| crystal | symmetry | case | theory | result |
|---|---|---|---|---|
| Al1 Ni2 | Cmc2₁, orthorhombic | at p = 5 GPa | MACE-MPA-0 (machine-learned potential) | frequency of the lowest Γ-point optical mode (negative values denote imaginary frequencies) 84.91 cm-1 |
| MgCd2Se2Te | Cm | - | GW (G0W0 from PBEsol) | calculated Eg 1.6 eV |